MoO2I2(g) + 3 HCOOH(g) → Mo(s) + 3 CO2(g) + 2 H2O(g) + 2 HI(g)
functional: ωB97M-V with measured sublimation enthalpies
remark: this method missed its lab check
ΔH(298 K) of reaction: -1.47 eV

reaction RuCp2(g) + 20 N2O(g) → Ru(s) + 10 CO2(g) + 5 H2(g) + 20 N2(g)
functional: ωB97M-V with measured sublimation enthalpies
remark: this method missed its lab check
ΔH(298 K) of reaction: -60.89 eV

reaction Rh(C2H4)2(acac)(g) + 2 (CH3)3CNH2(g) → Rh(s) + 2 CH2CNH(g) + 2 CH2CO(g) + 9/2 C2H6(g), acac: acetylacetonate
functional: ωB97M(2) with measured sublimation enthalpies
remark: the same calculation in ωB97M-V missed its lab check
ΔH(298 K) of reaction: 4.17 eV

reaction Ir(CH2CHCH2)3(g) + 6 HCHO(g) → Ir(s) + 9/2 C2H4(g) + 6 CO(g) + 9/2 H2(g)
functional: ωB97M(2) with measured sublimation enthalpies
remark: the same calculation in ωB97M-V missed its lab check
ΔH(298 K) of reaction: 0.70 eV